Computed values

ordered Zr₀.₂₅Ti₀.₇₅Si (Cmc2₁, No. 36) by r2SCAN meta-GGA → a-axis lattice constant 7.354 Å, b-axis lattice constant 10.17 Å, c 6.653 Å
ordered GaSe₀.₇₅S₀.₂₅ (P3m1, No. 156), iodine dopant on a selenium site (site 1 of 3), 8.33% I doping by PBE+D3(BJ) → a-axis lattice constant 3.767 Å, c 15.90 Å, mean dopant–neighbour distance over the 3 closest atoms 2.784 Å, volume change per atom 2.177 %
ThCu₂ (P6/mmm, No. 191), cobalt dopant on a copper site, 4.17% Co doping by r2SCAN meta-GGA → a-axis lattice constant 4.340 Å, c 3.515 Å, mean dopant–neighbour distance over the 3 closest atoms 2.546 Å, volume change per atom -0.289 %
rocksalt MgS by r2SCAN meta-GGA → a-axis lattice constant 5.204 Å [measured: a = 5.2 Å (cubic, 298 K)]
Cd₄Mg₂S₅Te (P3m1, No. 156) by DFT (PBE) → a-axis lattice constant 4.225 Å, c 20.71 Å
SiC (P3m1), Ga substituting for Si (site 2 of 5), 1 in 20 by DFT (PBEsol) → a-axis lattice constant 3.085 Å, c 12.68 Å, mean dopant–neighbour distance over the 4 closest atoms 1.990 Å, volume change per atom 0.906 %
BN (Fmm2, No. 42) by rev-vdW-DF2 → a-axis lattice constant 2.512 Å, b-axis lattice constant 6.558 Å, c 4.344 Å, density ρ 2.303 g/cm3, ⟨dNN⟩ 1.449 Å, average layer spacing d_avg 3.279 Å [measured: BN (phase not stated): density 2.2 g/cm³ (293 K)]
GaAl₂As₃ (Imm2, No. 44) by DFT (PBEsol) → a-axis lattice constant 4.026 Å, b-axis lattice constant 12.06 Å, c 5.680 Å
ordered GeS₀.₂₅Se₀.₇₅ (Pm, No. 6) by rev-vdW-DF2 → a-axis lattice constant 4.371 Å, b-axis lattice constant 3.843 Å, c 10.93 Å, ∠(a, c) of the conventional cell 90.32 deg
CdZn₂O₃ (P3m1, No. 156), gallium dopant on a cadmium site, sublattice concentration 1/4 by DFT (PBE) → a-axis lattice constant 3.361 Å, c 8.277 Å, mean dopant–neighbour distance over the 4 closest atoms 1.899 Å, volume change per atom -2.357 %
rocksalt PbSe, silver dopant on a lead site, 12.5% Ag doping by DFT (PBE) → a-axis lattice constant 6.131 Å, mean dopant–neighbour distance over the 6 closest atoms 2.984 Å, volume change per atom -4.163 %
TiMoRh₃Co₃ (P4mm, No. 99) by DFT (PBEsol) → a-axis lattice constant 3.688 Å, c 7.323 Å